Compound	Case	Method	Remark	+2/+1 CTL relative to the ZnO VBM [eV]
O monovacancy near the interface of ZnO(11-20) capped with amorphous Al₂O₃	0.5 Å into the ZnO from interface 1	DFT-r2SCAN	one site in one model; one charge is only metastable; the same calculation in HSE06 missed its lab check	1.36